A thin film exposing the (001) face of CeTeCl (around 8 angstroms thick, outermost tellurium swapped out for selenium) was studied in PBEsol, where its work function equals 4.67 eV.
The (100) surface of Bi₂AuSr [P4/nmm] (7.1 Å thick film) was studied in r²SCAN, where its density of states within about 0.2 eV of the Fermi level equals 0.706 states/eV per atom.
The (11-20) surface of MoCrCN [P-3m1] (6.9 Å thick film) was studied in PET-OMat-S (machine-learned potential), where its surface energy equals 2.77 J/m2.
Within PET-OMAD-S (machine-learned potential), the (10-10) surface of GaZnIr [P-62m] (14.4 Å thick film) is found to have a surface energy of 1.55 J/m2.
Within PBEsol, As substituting for P in NaAlPO4F [C2/c] (1 in 4) is found to have a substitution energy of 3.90 eV.
A neutral O vacancy (site 1 of 2) in Ca2VO3 [Immm] (36-atom cell) was studied in r²SCAN, where its net spin moment of the cell equals 0.000 μB and its largest spin moment on one atom equals 2.439 μB.
Within PET-MAD-S 1.6 (machine-learned potential), the (010) surface of La₆Te₃SeS₂ [C2/m] (6.4 Å thick film) is found to have a surface energy of 0.97 J/m2.
Within HSE06, the (110) surface of SrMg2Y [P4/mmm] (5.6 Å film) is found to have a work function of 3.15 eV.
V₃Ta₃Si₂ [R32] was studied in MS1, where its formation energy equals -0.29 eV/atom.
Co₂Hf₃Si₂Ge [Cmc2₁] was studied in SOGGA, where its formation energy equals -0.89 eV/atom.
Within optB88-vdW, Cd replacing Sb (Cd_Sb) in SnSb₂Te₄ [R-3m] (substitution level 1/8) (remark: doubtful: it includes the strain energy of another functional's geometry) is found to have a substitution energy of -0.24 eV.
Within optB88-vdW, the (100) surface of CaY2As2 [P4/mbm] (3.9 Å film) (remark: doubtful) is found to have a work function of 2.61 eV.
Within HISS, Nb replacing Sn (Nb_Sn) in SnZnCdSe₄ [I-4] (substitution level 1/5) is found to have a calculated gap between filled and empty levels of 1.306 eV, a net spin moment of the cell of 1 μB and a largest spin moment on one atom of 0.706 μB.
Neutral H at an interstitial site (Hᵢ) in Ba₆S₅Te [C2/m] (36 atoms per supercell) was studied in LDA (remark: doubtful), where its calculated widest gap near the Fermi level equals 0.859 eV.
ZnPdNbTi [P4mm] was studied in PBEsol, where its density of states within about 0.2 eV of the Fermi level equals 0.853 states/eV per atom, its mean Fermi velocity equals 2.493 10⁵ m/s, its shear modulus (Hill average) equals 44.86 GPa, its Young's modulus (Hill average) equals 123.1 GPa, its elastic constant C11 equals 241.0 GPa and its elastic constant C12 equals 107.6 GPa.
Within r²SCAN, TiIr2RhAl4 [R-3m] (remark: not the ground state) is found to have a lattice constant a of 4.286 Å, a lattice constant c of 21.00 Å, a density of 9.590 g/cm³, a mean distance to the nearest neighbour of 2.577 Å and a shortest distance between two atoms of 2.536 Å.